r2SCAN+rVV10 run on MoWSeTe3 in Pmm2, neutral point defect V_W (next to 2 Se and 4 Te), 24-atom simulation cell, with respect to the elemental phases finished: E_f = 3.4 eV
PBEsol+SOC run on Bi2U(100) in P4/nmm, t_film = 8.8 Å (remark: not the ground state; doubtful: the cells may differ in a second way, such as a distortion that only some of them made, so their differences needn't come from the stated change) finished: E_vac − EF = 4.4 eV
MACE-MPA-0 (machine-learned potential) run on BaAg2SnTeS2Se in P1 finished: B0 = 25 GPa
r2SCAN+D3(BJ)-ATM run on GaCu2Y3Mg3(10-10) in P-62m, t_film = 12.9 Å finished: D(E) averaged from about 0.2 eV below to about 0.2 eV above EF = 0.690 states/eV per atom
r²SCAN run on TlFeS2 in C2/m (remark: not the ground state; doubtful: the cells may be in different spin or electronic states, so their differences needn't come from the stated change) finished: D(E) averaged from about 0.4 eV below to about 0.4 eV above EF = 0.687 states/eV per atom
r2SCAN+rVV10 run on Ga3AlB4N8 in Cm, neutral N vacancy (site 5 of 6), 32-atom cell finished: average nearest-neighbor outward relaxation at the defect site = 0.471 angstrom, displacement d_max of the most displaced host atom = 0.846 angstrom
r²SCAN run on Ta2BaNaO6 in C2/m, point defect N_O (site 2 of 2), substitution level 1/18 finished: a-axis lattice constant = 8.035 angstrom, cell parameter along the b axis = 8.065 angstrom, cell parameter along the c axis = 4.028 angstrom, average bond length at the dopant site (2 nearest neighbors) = 1.957 angstrom, ΔV_atom/V_atom = 0.184 %
GGA-PBEsol run on Sn5Ge8Si in Cm finished: D(E) averaged from about 0.4 eV below to about 0.4 eV above EF = 0.094 states/eV per atom
HSE06 run on In2Ru2LaB in P4/mmm, point defect C_B, substitution level 1/4 finished: D(E) averaged from about 0.4 eV below to about 0.4 eV above EF = 0.275 states/eV per atom
SevenNet-0 (machine-learned potential) run on Pd3Co5 in Amm2 finished: atomic volume = 13 Å³ per atom
r2SCAN+D3(BJ) run on KMo6S8 in R-3 finished: D(E) averaged from about 0.4 eV below to about 0.4 eV above EF = 0.589 states/eV per atom
LDA run on Ge9S9AsSe8, sheet, middle pair (remark: doubtful: it includes the strain energy of another functional's geometry) finished: binding energy Eb of the defect pair (negative for attraction) = -0.652 eV
GGA-PBEsol run on AlTaCu10Ag2Rh2 in Fmm2 finished: crystallographic density Dx = 10.10 g/cm³, average nearest-neighbor distance ⟨dNN⟩ = 2.557 angstrom, a-axis lattice constant = 8.512 angstrom, cell parameter along the b axis = 11.15 angstrom, cell parameter along the c axis = 8.769 angstrom, mean bond length at the Al site for 12-fold coordination = 2.607 angstrom
HSE06 run on SnZnAgNaS4 in I-4 (remark: doubtful) finished: hole effective mass (harmonic mean over directions) = 0.659 m_0
HSE06 run on RhIr3 in C2/m, neutral point defect V_Ir (site 3 of 3), 32-atom host supercell, Ir-rich regime (remark: doubtful: it includes the strain energy of another functional's geometry) finished: E_f = 2.3 eV
GGA-PBEsol run on Sc2YLaO8 in Cm finished: electron effective mass m* = 1.61 m_0
GGA-PBEsol run on Pt3Bi2Se2 in I213 finished: D(E) averaged from about 0.4 eV below to about 0.4 eV above EF = 0.256 states/eV per atom
r²SCAN run on Al7P5As2 in Cm finished: a-axis lattice constant = 17.05 angstrom, cell parameter along the b axis = 3.915 angstrom, cell parameter along the c axis = 9.582 angstrom
HSE12 run on InSc2N3(100) in Pmmn, t_film = 9.6 Å (remark: doubtful: it includes the strain energy of another functional's geometry) finished: E_surf = 2.6 J m-2
MS-PBEl run on NbTiZr2N4 in P4mm, point defect O_N (next to 4 Nb, 1 Ti and 1 Zr), substitution level 1/16 finished: D(E) averaged from about 0.4 eV below to about 0.4 eV above EF = 0.390 states/eV per atom
GGA-PBEsol run on Pd3CoV12 in Fm-3 finished: atomic volume = 13 Å³ per atom
r²SCAN run on Ba2CuWO6 in I4/mmm, neutral O vacancy (6-fold site), 30-atom cell, from the pure elements finished: E_f = 3.3 eV
r2SCAN+rVV10 run on Cu3Ba2O5(010) in Immm, t_film = 5.9 Å finished: E_surf = 1.1 J m-2
LDA run on Ca2GeS4 in Fddd finished: electron effective mass m* = 0.59 m_0
MACE-MPA-0 (machine-learned potential) run on Ba5Bi3O in Fmmm, neutral Bi vacancy (site 3 of 3), 36-atom cell, from the pure elements finished: E_f = 1.4 eV
HSE06 run on PdCo6Fe(11-20) in P3m1, t_film = 6.3 Å (remark: doubtful: the run may have ended in a false, metastable or unconverged electronic or spin state) finished: magnetization M = 1.9 μ_B/atom
HSE03 run on Ta2Si in I4/mcm, point defect W_Si, substitution level 1/8 finished: D(E) averaged from about 0.4 eV below to about 0.4 eV above EF = 0.549 states/eV per atom
r²SCAN run on CuPtCo(100) in I4mm, t_film = 5.3 Å finished: D(E) averaged from about 0.2 eV below to about 0.2 eV above EF = 0.635 states/eV per atom, spin polarization near EF = -49.70 %, maximum spin magnetic moment on a single atom = 2.184 Bohr magnetons
HSE06 run on Pt4SrAs6 in C2/c, point defect Sn_As (site 2 of 3), substitution level 1/24 (remark: doubtful: it includes the strain energy of another functional's geometry) finished: ΔE_sub = 1.4 eV
HSE06 run on Ga4InAsSb4 in Cm, neutral point defect V_Ga (next to 1 As and 3 Sb), 30 atoms/cell finished: computed E_gap (HOMO-LUMO) = 0.000 eV
r²SCAN run on PtAu2 in I4/mmm, neutral Pt vacancy, 27-atom cell finished: average nearest-neighbor outward relaxation at the defect site = -0.051 angstrom, displacement d_max of the most displaced host atom = 0.101 angstrom
r2SCAN+SOC run on SnGa2Ti5 in Fmmm, point defect Sb_Sn, substitution level 1/4 finished: ΔE_sub = -0.7 eV